DFT results

TiZrGe2(010) surface [Amm2], 3.9 Å film | DFT-PBEsol | work function φ: 4.03 eV
NiPt2, (0001)-oriented slab, about 13 Å thick ({111} on the underlying cubic axes) | DFT-PBE | work function φ: 5.36 eV
zirconium(001) surface [Fm-3m], 8.9 Å film | DFT (LDA) | work function φ: 4.27 eV [observed: Zr (P63/mmc): work function = 4.21 eV (polycrystal, thermionic)]
L12 PtFe3(111) surface [Pm-3m], 6.4 Å film | DFT-PBEsol | work function φ: 5.01 eV
AlInCu(110) surface [Fmmm], 8.8 Å film | DFT-PBE | work function φ: 3.75 eV
Al2Ga, (001)-oriented slab, about 9 Å thick ({111} on the underlying cubic axes), with Sn for the outermost Al | DFT-r2SCAN | work function φ: 4.14 eV
WC-type niobium nitride(11-20) surface [P-6m2], 7.3 Å film | rev-vdW-DF2 | work function φ: 4.33 eV [observed: NbN (phase not stated): work function = 3.92 eV]
VTiGe2 [Immm], (100) surface, 3.6 Å film | DFT-PBE | work function φ: 3.68 eV